Calculated properties

sinoite (Si₂N₂O), vacancy–oxygen complex (V(Si)–O(N)), charge -3, atom: Si with 3 O at 1.60 to 1.67 Å and 1 N at 1.73 Å, part of the defect; r2SCAN ΔSCF (remark: such values missed their lab check; the frozen core may make Si's shifts 10 to 20% too large); Si 2p core-electron binding energy shift (ΔCEBE) relative to the pristine lattice -1.19 eV; initial-state Si 2p binding-energy shift with respect to the pristine crystal -1.41 eV; ΔE_B(Si 2p) due to final-state effects (vs. the pristine host) 0.22 eV
SiO₂/Si₀.₇₅Ge₀.₂₅(001) system with the in-plane lattice parameter fixed to that of Si, Si atom (bonded to 3 Si at 2.36 to 2.62 Å and 1 Ge at 2.41 Å; 2.2 Å from the defect's centre; 3.3 Å into the Si0.75Ge0.25 from the interface) at a Si vacancy (charge -2; 4.8 Å into the Si0.75Ge0.25 from the interface) in a stack; HSE06 ΔSCF (remark: atoms' shifts narrowly missed their lab check; one small model of the interface; the alloy is an ordered stand-in; the frozen core made Si's shifts 12% too large in test molecules); Si 2p binding energy minus its average over interior sites of the Si₀.₇₅Ge₀.₂₅ without the defect -0.99 eV